When La2Y3ScS9 (space group P3m1, No. 156) is calculated with SevenNet-0+D3(BJ) (machine-learned potential), the bulk modulus is 69 GPa.
We ran G0W0+BSE on zinc aluminate (space group Cmcm, No. 63) and found that its binding energy of the lowest direct exciton is 0.531 eV, its energy of the lowest bright exciton is 5.827 eV and its refractive index at 589 nm with excitons is 1.812. Measurements on ZnAl2O4 (gahnite, Fd-3m) find a refractive index of 1.8 (at 589 nm).
We ran DFT-r2SCAN on Fe2AuCo2NiGa2 (space group P-4m2, No. 115) (remark: doubtful: it relaxed to a cell whose proportions differ from the given one's by over 8%) and found that its magnetic moment is 1.21 μB per atom.
We ran DFT-PBEsol on NaBiTi2O6 (space group R3) (-2.4% biaxial strain in the (0001) plane) and found that its electron effective mass is 1.30 electron masses.
When Na2LiNiH6 (space group Fm-3m, No. 225) (3 GPa) is calculated with DFT-r2SCAN, the lattice constant a is 6.894 Å, the density is 2.385 g/cm³, the mean distance to the nearest neighbour is 1.769 Å, the shortest distance from Na to its first shell of neighbours is 2.443 Å and the longest distance from Na to its first shell of neighbours is 2.443 Å.
When NbSn4S8Se2 (space group P3m1, No. 156) is calculated with rev-vdW-DF2, the volume is 22.8 Å³ per atom.
When LaInHgS3 (space group Cmcm, No. 63) is calculated with DFT-r2SCAN, the lattice constant a is 4.278 Å, the lattice constant b is 14.79 Å, the lattice constant c is 10.76 Å, the density is 5.369 g/cm³, the mean distance to the nearest neighbour is 2.591 Å and the shortest distance from In to its first shell of neighbours is 2.768 Å.
We ran DFT (LDA) on Mo4AuGeC2 (space group P-6m2, No. 187) and found that its formation energy is -0.08 eV per atom.
We ran PET-MAD-S 1.6 (machine-learned potential) on Na2AgPS4 (space group I-4, No. 82) and found that its shear modulus (Hill average) is 10.84 GPa, its Young's modulus (Hill average) is 29.43 GPa, its elastic constant C11 is 58.17 GPa, its elastic constant C12 is 30.11 GPa, its elastic constant C13 is 25.82 GPa and its elastic constant C33 is 38.81 GPa.
When Lu3IrO6 (space group R-3, No. 148) is calculated with MS1 (remark: doubtful: it includes the strain energy of another functional's geometry), the formation energy is -2.83 eV per atom.
When Co5Pt2Pd (space group R3m, No. 160) (ferromagnetic (11-20) planes stacked antiferromagnetically) is calculated with DFT-PBEsol, the density of states within about 0.4 eV of the Fermi level is 1.921 states/eV per atom and the largest spin moment on one atom is 1.531 μB.
When MnFe3Co2Pd4 (space group Pmm2, No. 25) is calculated with HSE03, the density of states within about 0.2 eV of the Fermi level is 0.433 states/eV per atom, the spin polarisation near the Fermi level is -51.78 % and the largest spin moment on one atom is 3.926 μB.